Computed values

| Crystal | Functional | Remark | Density [g/cm^3] | Elastic modulus [GPa] | Mean coordination number ⟨r⟩ | Mean bond distance [Å] | ΔE_f [eV/atom] |
|---|---|---|---|---|---|---|---|
| amorphous germanium-arsenic-tellurium (40 at.% Ge, 27 at.% As and 33 at.% Te) | r2SCAN+rVV10 | a learned potential made the glass | 5.230 | 32.4 | 3.09 | 2.579 | 0.0793 |